Computed values

At the r2SCAN level, YZr2Ti2 [P4/mbm] shows a mean Bader basin volume (Y) of 18.7 Å³, a mean Bader basin volume (Zr) of 24.8 Å³ and a mean Bader basin volume (Ti) of 22.9 Å³.